Task: estimate the r2SCAN+rVV10 result for the (001) surface of Mg2Ni2Sn (space group Immm) (no spin).
Answer: surface energy 1.1 J/m2